First-principles data

We ran DFT-r2SCAN on a defect pair of a N-on-O substitution and a Si-on-La substitution (NO–SiLa) in A-La₂O₃ (charge +3, at a 4-fold site of O, C1 symmetry, local vibrational mode: the 5th highest of 5, shared by the defect's N and Si) (remark: its lab check passed, but had no case like this) and found that its Δω_harm (¹⁴N → ¹⁵N at the defect N) is -14.0 cm⁻¹ and its isotopic shift Δν in the harmonic approximation (³⁰Si relative to ²⁸Si at the Si atom of the defect) is -5.6 cm⁻¹. We ran PW6B95-D3(BJ)//ωB97X-D3(BJ) on the reactant complex of the gas-phase protolysis Hf(N(CH3)2)3Cp + HCOOH → Hf(N(CH3)2)3(HCOO) + CpH (S = 0) (remark: not checked against measurements) and found that its 298 K enthalpy referenced to the isolated reactants is -50.4 kJ/mol. We ran r²SCAN-D4//ωB97X-D3(BJ) on the gas-phase ion-pair formation e⁻ + SeCl(OSiMe3) → SeCl⁻ + OSiMe3⁺ (rearranged) + e⁻ (remark: not checked against measurements) and found that its thermochemical threshold at 0 K is 6.51 eV. When a T-phase (P42/nmc) HfO₂ (001) film with 6 layers of metal ions and vacuum on both sides (Miller indices referred to a 3.6 × 3.6 × 5.2 Å cell, NH substituted for O, 1 per 25 Å² surface cell on each side) is calculated with r²SCAN+rVV10 (remark: not checked against measurements; the bare film is only metastable; it may have no barrier to the lower form; sensitive to the arrangement of H; only metastable), the IE shift vs. bare film (from bulk Ev, avg. of both faces) is -1.02 eV. When a Zn atom (bonded to 4 O; 3.21 Å from the defect) at an O vacancy holding one H (charge +1; as H on metal; the missing O was bonded to 1 In and 3 Zn; nearest metals Zn at 1.7 Å, Zn at 2.2 Å, In at 2.2 Å, Zn at 2.5 Å and Zn at 3.2 Å) in amorphous InZnO_x (In/Zn = 1/3) is calculated with DFT-r2SCAN (remark: not checked against measurements; a learned potential made the glass; without the cell's charged background, about 0.2 eV higher per unit of positive charge; with the core hole its sign may differ), the initial-state chemical shift of the Zn 1s binding energy from its mean in the defect-free film is 0.00 eV and the defect-induced initial-state shift in the Zn 1s binding energy of the same atom is 0.04 eV. When Sn solute in W (space group Pm3̄n) is calculated with optB86b-vdW on r²SCAN geometries (remark: the same calculation in r2SCAN missed its lab check on differences between solutes), the activation energy for vacancy-mediated diffusion at equilibrium, referenced to the most stable site is 5.95 eV. When planar-constrained hexagonal h-GaN with 16.7% of the cations replaced by Zn and 16.7% by Ti (Ga₃₂Zn₈Ti₈N₄₈ SQS supercell, one configuration, coherent with wurtzite (0001) at 0% biaxial strain) is calculated with DFT-PBEsol (remark: not checked against measurements), the energy relative to the wz film is 385.1 meV per formula unit. When an ordered alloy with calcium at a site fraction x = 1/16 on the ruthenium sublattice of Ru (space group P6₃/mmc) (neutral Ru₁₅Ca supercell, space group P6̄m2, uniaxial tension along [0001], all other stress components relaxed) is calculated with DFT-r2SCAN (remark: run without spin, though a magnetic state lies lower at the highest stress), the E_strain at tensile strain ε = 15% is 245.7 meV atom⁻¹, the E_strain at tensile strain ε = 17.5% is 303.4 meV atom⁻¹ and the E_strain at tensile strain ε = 20% is 360.0 meV atom⁻¹. We ran LAK on r²SCAN geometries on an O atom (bonded to 3 In and 1 Ga; 2.84 Å from the defect) at an O vacancy holding two H (charge 0; as two H on metals; the missing O was bonded to 3 In and 1 Ga; nearest metals In at 2.1 Å, Ga at 2.2 Å, In at 2.4 Å, In at 2.4 Å and Ga at 3.7 Å) in a-InGaZnO (In:Ga:Zn = 3:2:1) (remark: such values missed their lab check; a learned potential made the glass; the sign means little, as η is near 1) and found that its ¹⁷O quadrupolar coupling constant C_Q is 1.80 MHz. When substitutional Al on an Hf site near the amorphous HfO₂/amorphous InGaZn₄O₇ interface (site in the amorphous HfO₂ film, 1.0 Å off interface 1, CN = 5 (O)) is calculated with HISS (remark: one site in one model; a metastable level in HSE06; involves a charge at which the stack's own anions bond to each other; not converged with the cell's size; the same calculation in HSE06 missed its lab check), the (+1/0) charge transition level above the a-InGaZn₄O₇ VBM is 2.31 eV. When interstitial H near the interface of SiO2 on relaxed Si0.25Ge0.75(001) (0.4 Å into Si₀.₂₅Ge₀.₇₅ from interface 1, Si coordination 2 (charge +1) and 1 (charge -1)) is calculated with DFT-r2SCAN (remark: one site in one model; one charge is only metastable; the same calculation in HSE06 missed its lab check), the energy of the +1/0 transition level relative to the valence-band edge of Si₀.₂₅Ge₀.₇₅ is 0.51 eV. When a rearranged form of bare C54-TiSi2(001), after adsorbing 3.8 S per nm² (1.57 nm² cell) is calculated with r²SCAN+rVV10 (remark: a rebuilt layer, which a real surface needn't reach), the broken backbonds per supercell is 19.